Computed values

compound, symmetry, system, method, remark, result
BaSrTi2O6, Pm, at 6 GPa, BLYP, -, average volume per atom 12.7 Å^3/atom
Si5C3, No. 160, at 2 GPa, PBE+D3(BJ), -, average volume per atom 11.1 Å^3/atom
ordered Sr0.5Ca0.5RuO3, No. 44, uniaxial strain ∥ [100]: +0.75%, PBEsol, -, total magnetic moment per atom 0.36 μ_B/atom
ordered Ge0.5Si0.5O2, No. 166, -, PBE, -, a-axis lattice constant 5.462 angstrom; c-axis length 26.76 angstrom; mass per unit volume 2.373 g/cm³; mean nearest-neighbor separation 1.644 angstrom
SnHfS2Se2, No. 6, at 4 GPa, rev-vdW-DF2, -, calculated bandgap energy 0.00 eV
BiAlPd4Y4, No. 83, uniaxial strain ∥ [100]: -3%, PBE, -, calculated bandgap energy 0.00 eV
ScYN2, No. 123, -, PBE, -, C44 139.1 GPa; ν_VRH 0.197; aggregate compressional wave velocity V_P 8.333 km/s; polycrystalline shear wave velocity 5.121 km/s; Debye characteristic temperature from elastic data 711.6 K
ordered SrZr0.5Ti0.5O3, No. 225, uniaxial strain ∥ [111]: +1%, PBEsol, -, "total energy per atom referenced to zero strain 0.836 meV per atom; σ (uniaxial, tension positive) 2.118 GPa"
VHf2N3, No. 11, ↑↓↑↓ spin stacking of (010) planes, PBEsol, -, total magnetic moment per atom 0.00 μ_B/atom
ordered ReS1.5Se0.5, No. 156, in the W2S3Se lattice, PBE, -, density of states N(E) averaged over approximately E_F ± 0.2 eV 0.806 states/eV per atom; spin polarization near the Fermi level 7.77 %; maximum site-projected spin moment 0.151 μB
Zr2HfS6, -, "2D slab, uniaxial strain of +3% in the sheet plane, transverse to the shortest primitive vector, no Poisson relaxation", PBEsol, -, ionisation energy 6.37 eV
ordered GaP0.25As0.5Sb0.25, No. 1, "P1 site ordering, fraction of unlike pairs = 60%", PBEsol, -, average volume per atom 23.4 Å^3/atom
Pt3CoGeSi3, No. 6, (010) plane strained biaxially by +2%, r²SCAN+rVV10, -, density of states N(E) averaged over approximately E_F ± 0.2 eV 0.274 states/eV per atom; total energy per atom referenced to zero strain 9.380 meV per atom; avg. in-plane stress (+ = tension) 5.141 GPa
SnZrMg4Si2N8, No. 1, in the Mg4SnGeSi2N8 lattice, PBE, -, reciprocal of the direction-averaged inverse hole effective mass 2.117 mₑ
PtTiS3Se, -, "2D slab, in the SnPtS3Se lattice", PBE, doubtful, E_vac − E_CBM 5.48 eV
ordered InTe0.5S0.5, No. 46, -, optB88-vdW, doubtful: the gap is so narrow that the bands may be crossed or inverted, calculated E_g (direct) 0.076 eV